DFT results

Li$_{8}$SiGeO$_{8}$ (Amm2, No. 38)
functional: DFT (PBEsol)
remark: doubtful
m$_{h}$* (harmonic average over directions): 2.853 m0

MoW$_{3}$S$_{2}$Se$_{6}$ (P3m1, No. 156), -1.2% uniaxial strain along [11-20]
functional: GFN1-xTB (tight binding)
m$_{h}$* (harmonic average over directions): 0.825 m0
strain energy: 1.453 meV per atom
uniaxial stress σ (positive in tension): -2.132 GPa